Computed values

r²SCAN predicts that TaFe3Ir4Sb4 (tantalum iron iridium antimonide) (space group #215) has a net magnetization of 0.00 Bohr magnetons per atom.

r²SCAN+rVV10 predicts that WS4 (tungsten sulfide) (space group #124) has a net magnetization of 0.00 Bohr magnetons per atom.